First-principles data

compound & symmetry & case & functional & volume [Å³ per atom] \\
\hline
rhombohedral Sb2Sc2Se3Te3 & R3m & - & rev-vdW-DF2 & 28 \\
Ga3B3As4Bi2 & P3m1 & +4.5% uniaxial strain along [11-20] & PBEsol & 21 \\
hexagonal BiInCu2Ni2 & P-6m2 & - & PBEsol & 15 \\
monoclinic Bi2Si2O7 & C2/m & - & PBEsol & 14 \\